formula	method	remark	push-out rate per path for descending the step at 250 °C [s⁻¹]	push-out rate per path for descending the step at 400 °C [s⁻¹]
isolated Sb adatom at the A-type step (square microfacet) of Pd(111)	transition-state theory on r²SCAN+rVV10 with PBEsol's prefactor	this method missed its lab check on barriers; the slab's magnetism may be an artefact; the prefactor is assumed, and may be tenfold off; only a scale, as the barrier is under 3 kT	2.1e+11	3.5e+11